DFT results

[r2SCAN meta-GGA] B1 Ge3 Hf5 in P6₃/mcm, no. 193: formation energy from the elements = -0.80 eV per atom
[Ziman's formula (on r2SCAN's electron-phonon coupling, with PBEsol's spin-orbit correction)] ScSbSe in P4/nmm: temperature coefficient of the phonon-limited resistivity at 300 K (r2SCAN, with any spin-orbit correction) = 0.362 % per K
[r2SCAN meta-GGA] Cu1 Fe1 S1 Se1 in Pmm2, no. 25: maximum atomic magnetic moment μ_max = 3.38 μB, net magnetization = 0.00 T, magnetic energy difference ΔE = E_other − E_FM (lowest-energy other order) = -387 meV per magnetic atom
[Boltzmann transport at a constant relaxation time (r2SCAN's bands fitted to HSE06's, with spin-orbit coupling)] La2ScCu3Sb4 in I-42d, temperature: 300, bands: hse06, doping: 20: CRTA Seebeck coefficient α at a p-type carrier density of 10²⁰ cm⁻³ and 300 K = 82 μV/K, conductivity effective mass at a hole concentration of 10²⁰ cm⁻³ and 300 K = 0.56 m_e, Fermi surface complexity factor at 300 K for a hole concentration of 10²⁰ cm⁻³ = 1.1, power factor S²σ at optimal hole doping at 300 K for a relaxation time of 10 fs = 3.8 μW/(cm K²), doping-optimized p-type power factor along the most favorable axis at 300 K for a 10 fs scattering time = 4.2 μW/(cm K²), p-type PF_best/PF_worst at 300 K and the optimal doping for the best axis = 1.4
[r2SCAN meta-GGA] Al1 B8 Ti3 in P6/mmm, no. 191: formation energy from the elements = -0.82 eV per atom
[r2SCAN+rVV10, for the best-conducting or the mean polarisation] In3 O6 Sn1 in Ia3̄, no. 206: lowest plasmon energy for the most conductive or the average polarisation = 1.81 eV
[r2SCAN meta-GGA] Bi3 La4 O4 Sr2 Te1 in P4/mmm, no. 123: net magnetization = 0.00 μB/atom
[an optimally tuned hybrid (PBE-based, with a spin-orbit correction)] La2O2(O2) in C2/m: computed direct–fundamental bandgap difference (optimally tuned hybrid functional) = 0.13 eV